First-principles data

Compound  Symmetry  System  Theory  Mean C–O distance (defect C to 2 O neighbours) [Å]
monoclinic HfO2  P21/c  C on O's site next to Zr on Hf's site, charge +3, at a 3-fold site of O, C1 symmetry  HSE06 at r2SCAN's lattice  1.386